First-principles data

reaction WOF4* + Si* → WOF3* + SiF* on Si-terminated tetragonal WSi2(112) precovered with 12.9 O per nm², surface cell area 1.24 nm² / harmonic transition-state theory on r²SCAN+rVV10//rev-vdW-DF2 (remark: the same calculation in rev-vdW-DF2 missed its lab check on clean surfaces' barriers; the surface itself rearranges; the layer rearranges into a higher form than its reference, and a lower one may exist; the barrier may be too high, as the path starts above the reactants' lowest state; may include a further rebuilding of the surface) / base-10 logarithm of the per-site reverse rate constant in s⁻¹ at 300 °C and unit coverages: -18.1
α-Al2O3 [R-3c], La on Al's site, net spin 2 μB at charge +2 and 1 μB at charge +1 / HSE06 (remark: such values missed their lab check) / lattice relaxation energy in charge state +2, starting from the relaxed structure of charge state +1: 0.92 eV / SHR in charge state +2, from the geometry of charge state +1: 15 / effective vibrational energy ħΩ of the charge +2 state along the +2/+1 configuration coordinate: 46 meV / lattice relaxation energy in charge state +1, starting from the relaxed structure of charge state +2: 1.50 eV / SHR in charge state +1, from the geometry of charge state +2: 23 / effective vibrational energy ħΩ of the charge +1 state along the +2/+1 configuration coordinate: 57 meV
Ti5Si3 [P6_3/mcm], In_{Si} center, Δμi ≤ 0 and vacancy E_f ≥ 0 as the only bounds on the rich limits, no limits from other compounds / PBEsol on r²SCAN geometries (remark: not checked against measurements) / solution energy of In under Ti-rich conditions, relative to bulk In: 0.12 eV / solution energy of In under Si-rich conditions, relative to bulk In: 2.36 eV
the aqueous cleavage of the Si-N bond of Si(NHSiH3)2F-NHSiH3 (a cluster model of silicon nitride) by water (helped by H3PO4), 3 further explicit waters, etchant at 1 mol/L, associative path / LC-ωPBE-D3(BJ)/SMD//B3LYP-D4 (remark: this method missed its lab check) / ΔG of the seventh saddle point relative to separated reactants, breaking of the Si-N bond, 25 °C: 38.3 kJ/mol